Au1 Li1 O2 [Cmcm] was studied in PBEsol+D3(BJ) (remark: doubtful), where its direction-averaged hole mass m_h (harmonic mean) equals 1.689 m_e.
Within TASK, Al7 As2 P2 Sb3 [R3m] is found to have a direction-averaged hole mass m_h (harmonic mean) of 0.325 m_e.
Within r²SCAN-L, O7 Sr2 V2 [C2/m] is found to have a direction-averaged hole mass m_h (harmonic mean) of 3.072 m_e.
MgPbPAs [I212121] was studied in TASK, where its direction-averaged hole mass m_h (harmonic mean) equals 0.267 m_e.
Within GGA-PBEsol, Ba2 Ca1 S4 Sr1 [P2/m] is found to have a direction-averaged hole mass m_h (harmonic mean) of 0.548 m_e, a Hill shear modulus of 30.04 GPa, a Young's modulus (Voigt–Reuss–Hill average) of 75.28 GPa, a polycrystalline Poisson's ratio ν (Hill average) of 0.253 and an aggregate compressional wave velocity V_P of 4.805 km/s.
Within rVV10, H2 Kr1 [P4_2/mnm] is found to have a direction-averaged hole mass m_h (harmonic mean) of 3.043 m_e.
Within optB88-vdW, BiYF6 [Fm-3m] (remark: doubtful) is found to have a direction-averaged hole mass m_h (harmonic mean) of 0.770 m_e.
GaAsS3Se [P1] was studied in MGGAC, where its direction-averaged hole mass m_h (harmonic mean) equals 1.045 m_e.